Simulation summary

We ran DFT-PBEsol on LiLuC$_2$O$_6$ (space group R-3) and found that its mean atomic volume is 10.4 A^3/atom.

When Al2Sn2Se3S (space group Fmm2) (-4.5% uniaxial strain along [010]) is calculated with DFT-HSE06, the mean atomic volume is 25.4 A^3/atom.